Computed values

In2Cs2Sb3 (P21/c, monoclinic), P_i; r²SCAN+rVV10, against HSE06's band edges; depth of the donor charge transition level from the CBM 1.08 eV; acceptor ionisation energy (EA − EV) 0.67 eV; depth of the defect's deepest level from the nearer band edge 0.67 eV
Ga3Sr3SbSi2O14 (P321, trigonal), Li_i; r²SCAN, against HSE06's band edges; depth of the donor charge transition level from the CBM 0.84 eV; acceptor ionisation energy (EA − EV) 4.87 eV; depth of the defect's deepest level from the nearer band edge 0.84 eV
Al2InP3 (Cc, monoclinic), Fe_i; r²SCAN, against HSE06's band edges; depth of the donor charge transition level from the CBM 0.71 eV; depth of the defect's deepest level from the nearer band edge 0.71 eV
Sr6CaSnB6O18 (R-3, rhombohedral), Mg_i; r²SCAN, against HSE06's band edges; depth of the donor charge transition level from the CBM 2.42 eV; depth of the defect's deepest level from the nearer band edge 2.42 eV
ordered Mg0.5Hg0.5Te (R3m, rhombohedral), Ag_i; a hydrogen-like model (on r²SCAN+rVV10's band mass) (remark: a hydrogen-like estimate); depth of the donor charge transition level from the CBM 0.01 eV; depth of the defect's deepest level from the nearer band edge 0.01 eV
Bi2OS2 (P4/nmm, tetragonal), Na_i; a hydrogen-like model (on r²SCAN+rVV10's band mass) (remark: a hydrogen-like estimate); depth of the donor charge transition level from the CBM 0.00 eV; depth of the defect's deepest level from the nearer band edge 0.00 eV
Ti3Sr2O8 (C2/m, monoclinic), Cu_Sr; r²SCAN, against HSE06's band edges; depth of the donor charge transition level from the CBM 3.20 eV; acceptor ionisation energy (EA − EV) 2.46 eV; depth of the defect's deepest level from the nearer band edge 2.03 eV
wurtzite ZnO (P63mc), interstitial Se; r²SCAN, against HSE06's band edges; depth of the donor charge transition level from the CBM 1.50 eV; depth of the defect's deepest level from the nearer band edge 1.03 eV
Hg2SiS4 (I-4, tetragonal), P_S; r²SCAN+rVV10, against HSE06's band edges; depth of the donor charge transition level from the CBM 1.23 eV; acceptor ionisation energy (EA − EV) 1.01 eV; depth of the defect's deepest level from the nearer band edge 1.01 eV; acceptor-related emission peak energy 0.77 eV; classical capture barrier 0.26 eV
Ta3N5 (Cmcm, orthorhombic), S_i; r²SCAN, against HSE06's band edges; depth of the donor charge transition level from the CBM 1.05 eV
ordered AlSb0.5P0.5 (I-42d, tetragonal), Na_i; a hydrogen-like model (on r²SCAN's band mass) (remark: a hydrogen-like estimate); depth of the donor charge transition level from the CBM 0.04 eV; depth of the defect's deepest level from the nearer band edge 0.04 eV
HfZn2O4 (C2/m, monoclinic), Ga_i; r²SCAN, against HSE06's band edges; depth of the donor charge transition level from the CBM 0.40 eV; acceptor ionisation energy (EA − EV) 4.15 eV
Bi12SiO20 (I23), Pd on Si's site; r²SCAN, against HSE06's band edges; depth of the donor charge transition level from the CBM 2.48 eV; acceptor ionisation energy (EA − EV) 1.13 eV; depth of the defect's deepest level from the nearer band edge 1.67 eV
GaInZnO4 (R3m, rhombohedral), Co_Ga; r²SCAN, against HSE06's band edges; depth of the donor charge transition level from the CBM 1.83 eV; acceptor ionisation energy (EA − EV) 2.48 eV; depth of the defect's deepest level from the nearer band edge 1.18 eV; defect emission peak energy 0.76 eV; classical capture barrier 0.13 eV
Hf2CN4 (P-3m1, trigonal), Sc_Hf; r²SCAN, against HSE06's band edges; depth of the donor charge transition level from the CBM 2.94 eV; depth of the defect's deepest level from the nearer band edge 0.60 eV; acceptor ionisation energy (EA − EV) 0.60 eV
M-YTaO4 (C2/c), interstitial Li; r²SCAN, against HSE06's band edges; depth of the donor charge transition level from the CBM 0.92 eV; depth of the defect's deepest level from the nearer band edge 0.92 eV
AlZn2O2N (Cmc21, orthorhombic), Cr_Al; r²SCAN, against HSE06's band edges; depth of the donor charge transition level from the CBM 0.22 eV; depth of the defect's deepest level from the nearer band edge 1.04 eV
orthorhombic CaF2, Mg_i; r²SCAN, against HSE06's band edges; depth of the donor charge transition level from the CBM 1.87 eV; acceptor ionisation energy (EA − EV) 9.20 eV; depth of the defect's deepest level from the nearer band edge 1.87 eV
Y2Ba2O5 (C2/m, monoclinic), C_i; r²SCAN, against HSE06's band edges; depth of the donor charge transition level from the CBM 1.18 eV; depth of the defect's deepest level from the nearer band edge 1.99 eV
stannite SnZnCu2S4, C_i; r²SCAN, against HSE06's band edges; depth of the donor charge transition level from the CBM 0.93 eV; depth of the defect's deepest level from the nearer band edge 0.23 eV
hexagonal La2O3, Br_i; r²SCAN, against HSE06's band edges; depth of the donor charge transition level from the CBM 2.57 eV; acceptor ionisation energy (EA − EV) 2.87 eV; depth of the defect's deepest level from the nearer band edge 2.57 eV
MgS (F-43m), Cu on Mg's site; r²SCAN, against HSE06's band edges; depth of the donor charge transition level from the CBM 3.83 eV; acceptor ionisation energy (EA − EV) 2.07 eV; depth of the defect's deepest level from the nearer band edge 2.07 eV; defect emission peak energy 2.08 eV; classical capture barrier 2.85 eV
coesite (SiO2) (C2/c), interstitial C; r²SCAN, against HSE06's band edges; depth of the donor charge transition level from the CBM 5.10 eV; acceptor ionisation energy (EA − EV) 4.92 eV; depth of the defect's deepest level from the nearer band edge 2.79 eV
CuAg2PSe4 (I-4, tetragonal), Ni_i; r²SCAN, against HSE06's band edges; depth of the donor charge transition level from the CBM 0.82 eV; depth of the defect's deepest level from the nearer band edge 0.45 eV